First-principles data

Calculations on Co2Fe6Mn6Ni (Cm) with PBEsol yield an E_form of 0.02 eV per atom.
With TM, we obtain for a 2D sheet of NbS3SeW (Pm) (thickness 1 layer) (remark: doubtful: it includes the strain energy of another functional's geometry) an E_form of -0.93 eV per atom.
Calculations on N3NbSr2 (C2/c) with SevenNet-0 (machine-learned potential) yield an E_form of -1.10 eV per atom.
Calculations on La2Sc2Sb2P (I4/mmm) with PBEsol yield an E_form of -1.14 eV per atom.